Computed values

rocksalt cadmium sulfide, H_i defect, at the chemical potential limit most favorable to the defect; r²SCAN with HSE06 band edges; formation energy with Fermi level at valence band top (charge +1) 0.35 eV; formation energy with Fermi level at valence band top (charge 0) 1.59 eV
La3AgSiS7 (P63), Mg_La defect, at the chemical potential limit most favorable to the defect; r²SCAN with HSE06 band edges (remark: further charges may be stable); formation energy with Fermi level at valence band top (charge +1) 1.32 eV; formation energy with Fermi level at valence band top (charge -1) 2.56 eV
SrY2Si3O10 (P-1), Sr vacancy, in the growth that favours it most; r²SCAN with HSE06 band edges; formation energy with Fermi level at valence band top (charge +2) 2.62 eV; formation energy with Fermi level at valence band top (charge +1) 3.52 eV; formation energy with Fermi level at valence band top (charge -1) 5.56 eV; formation energy with Fermi level at valence band top (charge -2) 7.43 eV
Te2SeO7 (Pmn21), interstitial Li, in equilibrium with the phases into which the crystal would decompose; r²SCAN+rVV10 with HSE06 band edges (remark: further charges may be stable); formation energy with Fermi level at valence band top (charge +1) -1.42 eV
corundum-type indium oxide (R-3c), S_O defect, at the chemical potential limit most favorable to the defect; r²SCAN with HSE06 band edges (remark: further charges may be stable); formation energy with Fermi level at valence band top (charge +4) -3.08 eV; formation energy with Fermi level at valence band top (charge +3) -1.46 eV; formation energy with Fermi level at valence band top (charge +2) -0.94 eV; formation energy with Fermi level at valence band top (charge +1) 0.63 eV; formation energy with Fermi level at valence band top (charge 0) 1.69 eV
LaRhO3 (lanthanum rhodate) (Pnma), Rh_i defect, at the chemical potential limit most favorable to the defect; r²SCAN with HSE06 band edges; formation energy with Fermi level at valence band top (charge +1) 4.33 eV; formation energy with Fermi level at valence band top (charge 0) 5.56 eV; formation energy with Fermi level at valence band top (charge -1) 7.96 eV
clinopyroxene CaZnGe2O6, Li_Ca defect, at the chemical potential limit most favorable to the defect; r²SCAN with HSE06 band edges (remark: further charges may be stable); formation energy with Fermi level at valence band top (charge 0) 2.22 eV; formation energy with Fermi level at valence band top (charge -1) 3.21 eV
Na3OCl (Pm-3m), H_i defect, at the chemical potential limit most favorable to the defect; r²SCAN with HSE06 band edges; formation energy with Fermi level at valence band top (charge +1) -1.79 eV; formation energy with Fermi level at valence band top (charge -1) 4.46 eV
Rb2CuTaSe4 (Fddd), H_i defect, at the chemical potential limit most favorable to the defect; r²SCAN+rVV10 with HSE06 band edges; formation energy with Fermi level at valence band top (charge +1) 0.78 eV; formation energy with Fermi level at valence band top (charge 0) 2.07 eV; formation energy with Fermi level at valence band top (charge -1) 3.58 eV
SrO2 (strontium peroxide) (Pnma), Va_Sr defect, μ_i fixed by the host's decomposition phases; r²SCAN with HSE06 band edges (remark: further charges may be stable); formation energy with Fermi level at valence band top (charge -2) 4.33 eV
chalcopyrite CuBS2, B_S defect, at the chemical potential limit most favorable to the defect; r²SCAN with HSE06 band edges (remark: further charges may be stable); formation energy with Fermi level at valence band top (charge -1) 3.93 eV; formation energy with Fermi level at valence band top (charge -2) 6.43 eV; formation energy with Fermi level at valence band top (charge -3) 8.90 eV
orthorhombic yttrium fluoride (Pnma), Hf_Y defect, at the chemical potential limit most favorable to the defect; r²SCAN with HSE06 band edges; formation energy with Fermi level at valence band top (charge +1) -6.66 eV; formation energy with Fermi level at valence band top (charge 0) 1.27 eV; formation energy with Fermi level at valence band top (charge -2) 20.11 eV; formation energy with Fermi level at valence band top (charge -3) 30.00 eV
ZrSe3 (zirconium triselenide) (P21/m), Cl_Se defect, at (0.74, 0.25, 0.45), Wyckoff 2e, for the growth condition that minimizes the defect's E_f; r²SCAN+rVV10 with HSE06 band edges (remark: further charges may be stable); formation energy with Fermi level at valence band top (charge +1) -0.05 eV; formation energy with Fermi level at valence band top (charge 0) 0.94 eV
AlGeP (P3m1), Se_P defect, Wyckoff 1b, x = 1/3, y = 2/3, z = 0.08, at the chemical potential limit most favourable to the defect; r²SCAN with HSE06 band edges (remark: further charges may be stable); formation energy with Fermi level at valence band top (charge +1) -0.08 eV; formation energy with Fermi level at valence band top (charge 0) 1.17 eV
PtS2 (platinum disulfide) (R-3m), As_S defect, at the chemical potential limit most favorable to the defect; r²SCAN+rVV10 with HSE06 band edges (remark: further charges may be stable); formation energy with Fermi level at valence band top (charge 0) 1.38 eV; formation energy with Fermi level at valence band top (charge -1) 2.25 eV
MgCrO4 (magnesium chromate) (Cmcm), Cr_Mg defect, μ_i fixed by the host's decomposition phases; r²SCAN with HSE06 band edges; formation energy with Fermi level at valence band top (charge +3) -1.65 eV; formation energy with Fermi level at valence band top (charge +2) -2.02 eV; formation energy with Fermi level at valence band top (charge +1) -1.48 eV; formation energy with Fermi level at valence band top (charge 0) 1.44 eV; formation energy with Fermi level at valence band top (charge -1) 5.32 eV; formation energy with Fermi level at valence band top (charge -2) 9.76 eV
ScAsS3 (Pnma), As_Sc defect, at the chemical potential limit most favorable to the defect; r²SCAN+rVV10 with HSE06 band edges (remark: further charges may be stable; Its formation energy is below zero at every Fermi level, so either the crystal takes up this defect in bulk, or a competing phase that would limit it isn't listed); formation energy with Fermi level at valence band top (charge 0) -0.13 eV
Ag3Sn2Ge3P6 (I-43m), Va_Ge defect, at the chemical potential limit most favorable to the defect; r²SCAN with HSE06 band edges (remark: further charges may be stable); formation energy with Fermi level at valence band top (charge 0) 1.06 eV; formation energy with Fermi level at valence band top (charge -4) 3.30 eV
type-II clathrate Ge (Fd-3m), Si on Ge's site, site 8a at 0.12 0.12 0.12, in the growth that favours it most; r²SCAN with HSE06 band edges; formation energy with Fermi level at valence band top (charge 0) 0.03 eV
ordered ZnSe0.25S0.75 (R3m), Va_S defect, Wyckoff position 3a at (0, 0, 0.56), chemical potentials most favourable to the defect; r²SCAN with HSE06 band edges (remark: further charges may be stable); formation energy with Fermi level at valence band top (charge +2) -0.28 eV; formation energy with Fermi level at valence band top (charge +1) 1.36 eV; formation energy with Fermi level at valence band top (charge 0) 2.14 eV; formation energy with Fermi level at valence band top (charge -1) 4.52 eV; formation energy with Fermi level at valence band top (charge -2) 6.81 eV
YAl3N4 (Cm), Al_Y defect, at the chemical potential limit most favorable to the defect; r²SCAN with HSE06 band edges (remark: Its formation energy is below zero at every Fermi level, so either the crystal takes up this defect in bulk, or a competing phase that would limit it isn't listed); formation energy with Fermi level at valence band top (charge +2) -2.62 eV; formation energy with Fermi level at valence band top (charge +1) -2.63 eV; formation energy with Fermi level at valence band top (charge 0) -2.12 eV
CsOH·3H2O (P21/c), Va_Cs defect, at the chemical potential limit most favorable to the defect; r²SCAN+rVV10 with HSE06 band edges (remark: further charges may be stable); formation energy with Fermi level at valence band top (charge 0) 1.64 eV; formation energy with Fermi level at valence band top (charge -1) 4.04 eV
chalcopyrite MgSnP2, Mg_Sn defect, at the chemical potential limit most favorable to the defect; r²SCAN with HSE06 band edges (remark: further charges may be stable); formation energy with Fermi level at valence band top (charge -1) 3.04 eV; formation energy with Fermi level at valence band top (charge -2) 3.76 eV
Na5Hf2F13 (C2/m), Mg_Na defect, Wyckoff position 4i (0.16, 0, 0.43), at the chemical potential limit that most favours the defect; r²SCAN with HSE06 band edges (remark: further charges may be stable); formation energy with Fermi level at valence band top (charge +1) -6.03 eV; formation energy with Fermi level at valence band top (charge 0) 0.89 eV; formation energy with Fermi level at valence band top (charge -1) 10.13 eV; formation energy with Fermi level at valence band top (charge -2) 19.20 eV
NaSmSe2 (R-3m), Mg on Na's site, in the growth that favours it most; r²SCAN+rVV10 with HSE06 band edges; formation energy with Fermi level at valence band top (charge +1) -1.81 eV; formation energy with Fermi level at valence band top (charge 0) 0.70 eV
Sc2In4O9 (P-3c1), Mg on Sc's site, in the growth that favours it most; r²SCAN with HSE06 band edges (remark: further charges may be stable); formation energy with Fermi level at valence band top (charge +1) 2.39 eV; formation energy with Fermi level at valence band top (charge 0) 1.73 eV; formation energy with Fermi level at valence band top (charge -1) 2.62 eV
CoPSe (cobalt phosphoselenide) (Pbca), Va_Se defect, at the chemical potential limit most favorable to the defect; r²SCAN with HSE06 band edges; formation energy with Fermi level at valence band top (charge +2) 1.82 eV; formation energy with Fermi level at valence band top (charge +1) 2.32 eV; formation energy with Fermi level at valence band top (charge 0) 2.96 eV; formation energy with Fermi level at valence band top (charge -3) 7.54 eV
CaAl2Si2-type BaMg2As2, Dy_Ba defect, at the chemical potential limit most favorable to the defect; r²SCAN+rVV10 with HSE06 band edges; formation energy with Fermi level at valence band top (charge +1) -0.45 eV; formation energy with Fermi level at valence band top (charge 0) 1.19 eV
orthorhombic antimony selenide, N_Se defect, 4c site (0.37, 0.25, 0.55), most favorable growth conditions for this defect; r²SCAN+rVV10 with HSE06 band edges (remark: further charges may be stable); formation energy with Fermi level at valence band top (charge +3) 2.35 eV; formation energy with Fermi level at valence band top (charge +2) 2.53 eV; formation energy with Fermi level at valence band top (charge +1) 2.87 eV; formation energy with Fermi level at valence band top (charge -1) 3.09 eV
zinc-blende ZnS (F-43m), N on S's site, in the growth that favours it most; r²SCAN with HSE06 band edges (remark: further charges may be stable); formation energy with Fermi level at valence band top (charge +2) 3.09 eV; formation energy with Fermi level at valence band top (charge +1) 3.12 eV; formation energy with Fermi level at valence band top (charge -1) 3.25 eV
Rb2Pd3Se4 (Fddd), Pd on Rb's site, in the growth that favours it most; r²SCAN+rVV10 with HSE06 band edges (remark: further charges may be stable); formation energy with Fermi level at valence band top (charge 0) 1.57 eV; formation energy with Fermi level at valence band top (charge -1) 2.28 eV
LaGaOS2 (Pbcm), Zr_La defect, at the chemical potential limit most favorable to the defect; r²SCAN with HSE06 band edges; formation energy with Fermi level at valence band top (charge +1) 1.63 eV; formation energy with Fermi level at valence band top (charge 0) 3.57 eV; formation energy with Fermi level at valence band top (charge -1) 5.98 eV